DFT results

With r²SCAN, we obtain for an O atom (neighbours Ga at 1.88 Å (which has 3 O), Ga at 1.88 Å (4 O), Zn at 2.08 Å (4 O), Zn at 2.34 Å (4 O); 2.84 Å from the defect) at an O vacancy holding one H (charge +1; as H on metal; the missing O was bonded to 1 In, 1 Ga and 1 Zn; nearest metals Ga at 1.5 Å, Zn at 2.4 Å, In at 3.3 Å, Zn at 3.4 Å and Zn at 3.4 Å) in amorphous InGaZnO4 of low density (5.24 g/cm³) (remark: not checked against measurements; a learned potential made the glass; without the cell's charged background, about 0.2 eV higher per unit of positive charge; with the core hole its sign may differ) an initial-state contribution to the O 1s binding energy shift from the average over O atoms in the defect-free film of 0.81 eV and an initial-state ΔBE(O 1s) vs. the same atom without the defect of 0.40 eV.
Calculations on N on a lattice site in Si (uncharged, unpaired electrons: 1, N shifted off its ideal site) with GGA-PBEsol (remark: from a small supercell, whose images affect the defect strongly; sensitive to a small gap between the defect's levels) yield a smallest eigenvalue of the on-site force-constant matrix of N of 3.6 eV/Å², an on-site force constant of N along the intermediate principal axis of 17.7 eV/Å² and an on-site force constant of N along the stiffest direction of 17.7 eV/Å².
With r2SCAN+rVV10//rev-vdW-DF2, we obtain for CH$_3$OH(a) → CH$_3$(a) + OH(a) on the tungsten (110) surface (remark: not checked against measurements) a reaction energy relative to isolated adsorbed species, without coadsorbate interactions of -2.13 eV.
With r2SCAN+rVV10, we obtain for the reaction Si-O + H2O → Si-OH + H-O of one molecule with one Si-O bond in a-ZrSiO$_4$ (at one 1.64 Å bond picked as typical, with the attacked Si bonded to 4 O, and the leaving O to 1 Si and 2 Zr at angles of 113° and 132° to the bond, with the molecule beside it, before it reacts) (remark: a learned potential made the glass; other bonds change too) a partial charge of the attacked silicon from Bader analysis of 3.22 e, an atoms-in-molecules (AIM) net charge of the leaving oxygen of -1.51 e, a Bader charge on the O atom of the molecule of -1.35 e and a net Bader charge on the transferring H of 0.68 e.